rev-vdW-DF2 run on CH3N on the Al-terminated (110) surface of D0₂₃ ZrAl3 finished: shortest N–Al bond length between adsorbate and surface = 1.88 angstrom, shortest N–Zr bond length between adsorbate and surface = 2.41 angstrom, C-H bond length of the adsorbed species = 1.10 angstrom, C-N bond length of the adsorbed species = 1.48 angstrom